First-principles data

When the (1-10) surface of Cu2HfI6 in P-1 is calculated with r2SCAN+rVV10, the surface energy per unit area is 0.1 J/m².
When Al3CoO6 (0001) in No. 167 (no spin) is calculated with r2SCAN+U, the surface energy per unit area is 2.0 J/m².
We ran r²SCAN on GaMg2AgS4 (101) in No. 121 and found that its surface energy per unit area is 0.7 J/m².
We ran r²SCAN on Li3LaC3N6 (11-20) in No. 161 and found that its surface energy per unit area is 0.4 J/m².
When BiAsO3 (010) in No. 19 is calculated with r²SCAN, the surface energy per unit area is 0.4 J/m².
We ran r²SCAN on Zr2HfGe (101) in No. 86 and found that its surface energy per unit area is 1.9 J/m².
We ran r²SCAN on IrRu2V (001) in No. 63 and found that its surface energy per unit area is 2.5 J/m².
When olivine-type GaYCaO4 (010) in No. 62 is calculated with r²SCAN, the surface energy per unit area is 1.3 J/m².